Calculated properties

Ti2ZnSn (I4/mmm), (100) surface, 6.0 Å film
functional: rev-vdW-DF2
remark: doubtful: it includes the strain energy of another functional's geometry
surface energy: 1.47 J/m2

NaMg2AlSe3S (Cm)
functional: hybrid DFT (HSE06)
theoretical band gap: 3.71 eV

D019 Fe3Ga
functional: DFT-PBEsol
density of states within about 0.2 eV of the Fermi level: 0.790 states/eV per atom
spin polarisation near the Fermi level: 14.08 %
largest spin moment on one atom: 2.163 μB
measured: Fe3Ga (Fm-3m): ordered moment = 1.5 μB (for Fe, 298 K, site A)

FeCo8 (I4/mmm)
functional: DFT-PBEsol
density of states within about 0.2 eV of the Fermi level: 1.038 states/eV per atom
spin polarisation near the Fermi level: -69.72 %
shear modulus (Hill average): 109.2 GPa
Young's modulus (Hill average): 284.3 GPa
elastic constant C11: 411.8 GPa
elastic constant C12: 107.4 GPa

Sc5Pt4Sn (P4/mmm), Hf atom occupying a Sc lattice site (site 3 of 3), 1 in 20
functional: optB88-vdW
remark: doubtful: it includes the strain energy of another functional's geometry
substitution energy: 0.75 eV

La5PSb4 (I4/mmm), (110) surface, 12.7 Å film
functional: DFT (LDA)
work function: 4.10 eV

ScNi2P2 (I4/mmm), (100) surface, 5.6 Å film
functional: HSE03
work function: 4.34 eV

Ti2Ga5 (100) (P4/mbm), 13.6 Å film
functional: DFT (r2SCAN)
work function: 3.92 eV